DFT results

| Compound | Functional | Remark | Reaction energy (each species adsorbed separately) [eV] |
|---|---|---|---|
| the reaction TiCl* → Ti* + Cl* on Si/Ti-terminated C54-TiSi2(131) (axes a < b < c) | RPBE//rev-vdW-DF2 | this method puts whole depositions too far uphill | 0.62 |